Simulation summary

Cs2NaCeF6 in Fm-3m, vacancy: Na by r2SCAN, with the LDA for the positron, unrelaxed → positron lifetime with Na missing 235 ps